Computed values

Calculations on low-temperature WLa2O6 with r2SCAN yield an εs of 35.1.
Calculations on Ti2V2O7 (space group P1) with r²SCAN+U and HSE06 (remark: signs depend on the cell's orientation) yield a piezoelectric strain tensor component d21 of 0.0 pC/N, a piezoelectric strain tensor component d22 of -0.3 pC/N, a piezoelectric strain tensor component d23 of -1.9 pC/N, a piezoelectric strain tensor component d24 of -4.4 pC/N, a piezoelectric strain tensor component d25 of 4.8 pC/N and a piezoelectric strain tensor component d26 of 5.4 pC/N.